r2SCAN meta-GGA gives La2ScMg3 (P4/mmm) a ρλ figure of merit along the worst transport axis of 33.1 ×10⁻¹⁶ Ω m².

r2SCAN meta-GGA gives HoMnGe (Pnma) a ρλ figure of merit along the worst transport axis of 30.3 ×10⁻¹⁶ Ω m².

r2SCAN meta-GGA gives BaMg<sub>4</sub>Si<sub>3</sub> (P4/mmm) a ρλ figure of merit along the worst transport axis of 144 ×10⁻¹⁶ Ω m².

r2SCAN meta-GGA predicts that AlPd<sub>3</sub>Zn<sub>2</sub> (Cmmm) has a ρλ figure of merit along the worst transport axis of 9.96 ×10⁻¹⁶ Ω m².

r2SCAN meta-GGA gives SrAgInSn2 (I-4m2) a ρλ figure of merit along the worst transport axis of 39.2 ×10⁻¹⁶ Ω m².

r²SCAN+rVV10 predicts that ordered Ba<sub>0.5</sub>Sr<sub>0.5</sub>Cu (P6<sub>3</sub>mc) has a ρλ figure of merit along the worst transport axis of 32.5 ×10⁻¹⁶ Ω m².

r²SCAN+rVV10 gives Se<sub>2</sub>Ta (P6<sub>3</sub>mc) a ρλ figure of merit along the worst transport axis of 70.8 ×10⁻¹⁶ Ω m².

r2SCAN meta-GGA gives AlSi<sub>2</sub>Sr (P-3m1) a ρλ figure of merit along the worst transport axis of 94.8 ×10⁻¹⁶ Ω m².

r2SCAN meta-GGA gives CNSn<sub>2</sub>V<sub>4</sub> (P-3m1) a ρλ figure of merit along the worst transport axis of 46.7 ×10⁻¹⁶ Ω m².

r2SCAN meta-GGA predicts that Y3Ni2Sn4 (C2/m) has a ρλ figure of merit along the worst transport axis of 41.4 ×10⁻¹⁶ Ω m².

r2SCAN meta-GGA predicts that FeNTi<sub>3</sub> (Cmcm) has a ρλ figure of merit along the worst transport axis of 79.8 ×10⁻¹⁶ Ω m².

r2SCAN meta-GGA predicts that Pd<sub>3</sub>YZn<sub>2</sub> (P6<sub>3</sub>/mmc) has a ρλ figure of merit along the worst transport axis of 16.8 ×10⁻¹⁶ Ω m².

r2SCAN meta-GGA predicts that In<sub>2</sub>IrLa (Cmcm) has a ρλ figure of merit along the worst transport axis of 21.4 ×10⁻¹⁶ Ω m².

r2SCAN meta-GGA predicts that Mg<sub>3</sub>O<sub>2</sub>Sc<sub>9</sub> (P-3m1) has a ρλ figure of merit along the worst transport axis of 33.0 ×10⁻¹⁶ Ω m² and a degree of transport spin polarisation of 7 %.

r2SCAN meta-GGA predicts that Al<sub>6</sub>La<sub>2</sub>Zn<sub>3</sub> (P-62m) has a ρλ figure of merit along the worst transport axis of 34.4 ×10⁻¹⁶ Ω m².

r2SCAN meta-GGA predicts that Ni2CrSe4 (P-1) has a ρλ figure of merit along the worst transport axis of 70.3 ×10⁻¹⁶ Ω m².

r2SCAN meta-GGA predicts that Fe3Ni2 (Pmna) has a ρλ figure of merit along the worst transport axis of 11.1 ×10⁻¹⁶ Ω m² and a degree of transport spin polarisation of 62 %.

r2SCAN meta-GGA gives CrMoPt<sub>6</sub> (P4/mmm) a ρλ figure of merit along the worst transport axis of 22.9 ×10⁻¹⁶ Ω m² and a degree of transport spin polarisation of 40 %.

r2SCAN meta-GGA gives CuSn<sub>4</sub>V (P4/mcc) a ρλ figure of merit along the worst transport axis of 23.8 ×10⁻¹⁶ Ω m².

r2SCAN meta-GGA gives Fe<sub>3</sub>IrP<sub>2</sub> (Pmc2<sub>1</sub>) a ρλ figure of merit along the worst transport axis of 122 ×10⁻¹⁶ Ω m².

r2SCAN meta-GGA predicts that Sc<sub>8</sub>Ti (I4/mmm) has a ρλ figure of merit along the worst transport axis of 24.9 ×10⁻¹⁶ Ω m² and a degree of transport spin polarisation of 16 %.

r2SCAN meta-GGA predicts that AlGe<sub>3</sub>La<sub>2</sub> (Pmm2) has a ρλ figure of merit along the worst transport axis of 27.1 ×10⁻¹⁶ Ω m².

r2SCAN meta-GGA gives Zr6C2NSe3 (C2/m) a ρλ figure of merit along the worst transport axis of 95.9 ×10⁻¹⁶ Ω m².

r²SCAN+rVV10 predicts that BiRhSr (Pnma) has a ρλ figure of merit along the worst transport axis of 26.3 ×10⁻¹⁶ Ω m².